DFT results

| compound | space group | case | functional | remark | result |
|---|---|---|---|---|---|
| MoOCl₂_ads → MoCl₂_ads + O_ads on silicon-terminated tetragonal MoSi₂(112) | - | - | rev-vdW-DF2 | this method missed its lab check | activation barrier from the adsorbed reactant 0.26 eV |
| amorphous HfO2 with 6.7 F per nm² | - | inhibitor layer of (dimethylamino)trimethylsilane (bound by SiMe3(NMe2) + F* → C2H6N* + SiC3H9F), 1.19 nm² cell | optB88-vdW//r2SCAN+rVV10 | r2SCAN+rVV10 missed its lab check on layers' densities and losses; another form might fill its gaps; one patch of a glass that a learned potential made; the slab has a lower form; this layer may not form | saturation coverage (until sites run out or further molecules gain over 0.8 eV less than the first) 3.3 molecules per nm² |
| hexagonal La2O3 | P-3m1 | Ni on La's site, in its lowest form at each charge | DD-r2SCAN | the supercell may bias an open shell's anisotropy; not checked against measurements | lowest principal value of the elastic dipole (positive if it expands the crystal) (charge -2, Fermi level at the valence band top) -0.9 eV; middle principal value of the elastic dipole (positive if it expands the crystal) (charge -2, Fermi level at the valence band top) 6.1 eV; highest principal value of the elastic dipole (positive if it expands the crystal) (charge -2, Fermi level at the valence band top) 7.1 eV |
| anatase titania | - | Al–H complex (Al(Ti)–Hᵢ), charge 0, C1 symmetry, atom: the defect's H, with 1 O as neighbours | r2SCAN | - | on-site force constant (stiffest axis, with all other atoms held) 44.8 eV/Å²; on-site force constant (middle axis, with all other atoms held) 3.25 eV/Å²; on-site force constant (softest axis, with all other atoms held) 2.00 eV/Å²; harmonic zero-point energy with H less that with D 91 meV |
| surface reaction CH₃C(O)NCH(ads) + O(ads) → CH₃C(O)NC(ads) + OH(ads) on Rh(111) | - | - | non-spin-polarized r2SCAN+rVV10//rev-vdW-DF2 in VASP | the same calculation in rev-vdW-DF2 missed its lab check; these minima needn't be the lowest | forward barrier from the local minimum just before the transition state 1.200 eV; reverse barrier from the local minimum just after the transition state 1.412 eV |
| amorphous Ta₂O₅ surface bearing 4.7 OH groups per nm² | - | MoO2Cl2 adsorbed on a full inhibitor layer of (dimethylamino)trimethylsilane (bound by SiMe3(NMe2) + H* → SiC3H9* + C2H7N; 3.9 per nm²), A = 1.27 nm² per cell | optB88-vdW//r2SCAN+rVV10 | not checked against measurements; one patch of a glass that a learned potential made; the slab has a lower form | molecular adsorption energy (negative if bound) -0.53 eV |
| amorphous SiO₂ surface bearing 4.1 OH groups per nm² | - | reaction [C4H10O3P]* + Ru(PhEt)(Et-chd) → [C4H10O3P]Ru(PhEt)* + Et-chd (Ru(PhEt)(Et-chd) = (1-ethyl-1,4-cyclohexadiene)(ethylbenzene)ruthenium) at a full inhibitor layer of butylphosphonic acid (bound by BuPO3H2 + OH* → PC4H10O3* + H2O; 3.4 per nm²), less one molecule per cell,, A = 1.45 nm², P = 10 Pa | transition-state theory on optB88-vdW//r2SCAN+rVV10 | not checked against measurements; from a constrained structure, not a true saddle; one patch of a glass that a learned potential made; the constraint may raise the top; the products lie above the transition state; the slab has a lower form; with estimated vibrations | Arrhenius activation energy of the reaction from the adsorbed state (250 °C) 2.48 eV; log10 of the rate constant of the reaction from the adsorbed state in s⁻¹ (250 °C) -10.9; log10 of the reaction probability per collision (250 °C) -19.7 |
| unmodified β-Ga₂O₃(010) surface | - | reaction GaCl3(NH3)* + 3 H* (on O) → Ga vacancy holding 3 H + GaCl3(NH3)(g) at a top Ga atom (originally bonded to 3 O), surface area of 1.37 nm² per cell | rev-vdW-DF2//r2SCAN+rVV10 | not checked against measurements; a state may be metastable; the surface is metastable, as it has a lower form | desorption energy of the etch product 2.70 eV |
| free pair of neutral calcium and chromium atoms | - | lowest electronic state found, head-on collision, vs. center-of-mass energy | scalar-relativistic LDA | not checked against measurements | distance of closest approach (at 1 eV) 1.850 Å; distance of closest approach (at 3 eV) 1.628 Å; distance of closest approach (at 10 eV) 1.392 Å; distance of closest approach (at 30 eV) 1.171 Å; distance of closest approach (at 100 eV) 0.911 Å; distance of closest approach (at 300 eV) 0.694 Å |
| gas-phase dissociation SnCl2(SMe2) → SnCl(SMe2) + Cl | - | - | B2GP-PLYP-D3(BJ)//ωB97X-D3(BJ) | not checked against measurements | bond dissociation energy at 0 K 4.02 eV |
| initially bare diamond(100), with symmetric dimers (2×1), after adsorbing 15.8 O per nm² | - | reaction H2O(g) → O(surface) + H2(g), 1.01 nm² cell | RPBE//r2SCAN+rVV10 | r2SCAN+rVV10 missed its lab check on metals; a rebuilt layer, which a real surface needn't reach; r2SCAN+rVV10's magnetism here may be an artefact | mean reaction energy (from zero up to this coverage) -0.17 eV |
| one added water molecule (whole or as two hydroxyls) in amorphous InGaZnO4 of low density (5.53 g/cm³) | - | at a site beside a void where it rests at charge 0 as two hydroxyls, with O bonded to Ga at 1.97 Å, Zn at 2.01 Å, and O bonded to Ga at 1.90 Å, Ga at 1.91 Å | HSE06 | a learned potential made the glass; not checked against measurements, and a related check on crystals missed; one site in one model; includes a lasting rearrangement of the glass | energy as two hydroxyls less that as the whole molecule -0.29 eV |
| one Ta atom on free-standing monolayer 1T-PtSe2 with one Se vacancy in the upper face | - | at its deepest site | r2SCAN+rVV10 | a lower state that displaces an atom of the sheet isn't counted; a site away from the opening is lower | height above the sheet's mid-plane 0.03 Å; Bader charge of Ta 1.86 e; Hirshfeld moment of Ta 0.09 μB; net spin moment 1 μB; shortest Ta-Pt distance 2.42 Å; shortest Ta-Se distance 2.56 Å |
| interstitial B at the Σ5 (310)[001] symmetric tilt grain boundary in fluorite NiSi2 | - | one solute atom per 0.92 nm² | r2SCAN | not checked against measurements; the fracture surfaces are metastable; the cut leaves faces that lie above the crystal's plain ones | Rice-Wang change in the work of separation per solute atom (negative if embrittling) (solute at its most stable site on either fracture surface) -0.07 eV; change in the work of separation per area (solute at its most stable site on either fracture surface) -0.01 J/m²; free-surface segregation energy from an interstitial site in bulk NiSi2 (negative if bound) (solute at its most stable site on either fracture surface) -3.54 eV |
| HfSiO₄ (amorphous) | - | reaction Hf-O + NH3 → Hf-NH2 + H-O of one molecule with one Hf-O bond, site-averaged over 3 representative bonds | r2SCAN on r2SCAN+rVV10 geometries | the same calculation in r2SCAN+rVV10 missed its lab check on reaction energies; a learned potential made the glass; the search is unsure in glasses with a metal; at some sites the attacked bond doesn't fully break | reaction energy (from the free gas and the empty glass, negative if favourable) 1.09 eV |
| step N₂H₄* + Cl* → NH₂NH* + HCl* on Mo(110) with a preadsorbed Cl coverage of 8.9 nm⁻² | - | in-plane cell area 1.12 nm² | harmonic transition-state theory on r2SCAN+rVV10//rev-vdW-DF2 | the same calculation in rev-vdW-DF2 missed its lab check on clean surfaces' barriers; the layer rearranges into a higher form than its reference, and a lower one may exist; the barrier may be too high, as the path starts above the reactants' lowest state | log10 of the forward rate constant in s⁻¹ (200 °C, per site at unit coverages) 6.9; log10 of the forward rate constant in s⁻¹ (300 °C, per site at unit coverages) 8.2; log10 of the forward rate constant in s⁻¹ (400 °C, per site at unit coverages) 9.1; log10 of the backward rate constant in s⁻¹ (300 °C, per site at unit coverages) 6.8 |